Calculated properties

NbPtS2TeSe [P1]
functional: PET-OMAD-S (machine-learned potential)
remark: doubtful: it includes the strain energy of another functional's geometry
total energy with respect to the P1 configuration with 80% unlike-atom pairs: 17.90 meV per atom